{"compound": "diamond cubic Si", "space_group": "Fd-3m", "system": "Au on Si's site next to interstitial Na, charge -1, spin 1/2, about C1 symmetry, nucleus: Si with 3 Si at 2.32 to 2.40 Å, 1 Au at 2.46 Å and 1 Na at 2.76 Å, 3.85 Å from the atom with the most spin", "method": "r²SCAN on HSE06 geometries", "remark": "rough, as it's sensitive to the k-mesh; the isotropic part lacks core polarization", "A_iso(²⁹Si) [MHz]": -31.8, "anisotropic HF interaction constant b for ²⁹Si (defined by A∥ = a + 2b) [MHz]": -7.58}
{"compound": "4H-carborundum", "system": "As atom occupying a Si lattice site next to a Ti atom occupying a Si lattice site, 4H polytype, charge 0, spin 1/2, on the hexagonal site of Si and the quasi-cubic site of Si, about Cs symmetry, nucleus: Si with 4 C at 1.85 to 1.91 Å, 2.96 Å from the atom with the most spin, mean of 2 alike", "method": "DD-PBE0 on HSE06 geometries", "remark": "the isotropic part lacks core polarization", "A_iso(²⁹Si) [MHz]": -11.5, "anisotropic HF interaction constant b for ²⁹Si (defined by A∥ = a + 2b) [MHz]": -0.64}